Simulation summary

Calculations on Sb/N co-substituted rutile TiO₂ (1 Ti-site Sb and 1 O-site N per 16 f.u.) (lowest arrangement found, stress-free, space group Fmm2, the ideal rutile cell's axes a ≤ b, single domain at 0 K and fixed strain) with DFT (LDA) (remark: the same calculation in r2SCAN+rVV10 missed its lab check; functionals disagree on whether it's polar; the cell is polar, so this may be a frozen ferroelectric's response; undoped rutile TiO2 comes out much too soft) yield a lowest principal static permittivity of 145, a middle principal static permittivity of 166 and a highest principal static permittivity of 435. Calculations on Cl on O's site next to Ta on Zr's site in monoclinic ZrO2 [P21/c] (charge -2, on the O site with 3 Zr at 2.05 to 2.16 Å, atom: O with 3 Zr at 2.04 to 2.34 Å and 1 Ta at 2.18 Å, 2.2 Å from the defect) with HSE06 ΔSCF on r2SCAN geometries (remark: such values missed their lab check) yield a core-level O 1s binding-energy shift (relative to the same site in the perfect crystal) of -0.80 eV and a core-level O 1s binding-energy shift (relative to the mean over O's sites in the perfect crystal) of -0.55 eV. Calculations on a Zr atom (in C6H18N3Zr; bonded to 3 N, and to 2 Ge of the surface) of the adsorbed product of the step Zr(NMe2)4 → Zr(NMe2)3* + NMe2* on clean Ge(100)-p(2×2) with buckled dimers (coverage 0.78 per nm²) with HSE06 ΔSCF on r2SCAN+rVV10 geometries (remark: its lab check passed, but had no case like this; its calibration, in a metal, may not carry over; the product may have lower forms; less sure, as electrons probably drifted into a level that the hole pulls down; less sure for a transition metal in a compound) yield a core-level Zr 3d5/2 binding energy (from the vacuum level of the adsorbate-free surface, calibrated to one measured line) of 185.29 eV. Calculations on phosphorus at an interstitial site in TiSi [Pnma] (another low site, P next to 4 Ti and 2 Si, 1.85 Å from the nearest ideal Ti site) with RPBE on rescaled r2SCAN geometries (remark: not checked against measurements) yield a relative energy (above r2SCAN's most stable site, which has P next to 4 Ti and 4 Si; without zero-point energy) of 0.17 eV.